With PBE, we obtain for fluorite magnesium fluoride a reciprocal of the direction-averaged inverse hole effective mass of 2.051 m0.

Calculations on CdZn2As2 (P-42m) with SevenNet-0 (machine-learned potential) yield a formation energy from the elements of 0.02 eV per atom.

Calculations on Zr4CN3 (R-3m) (+0.75% biaxial strain in the (10-10) plane) with PET-OMAD-S (machine-learned potential) yield a strain energy of 1.787 meV/atom and an average in-plane stress (tensile positive) of 3.173 GPa.

Calculations on ZnPbO2 (P4mm) (-3% axial strain along [100] at fixed cross-section) with rev-vdW-DF2 (remark: doubtful) yield a reciprocal of the direction-averaged inverse hole effective mass of 0.699 m0.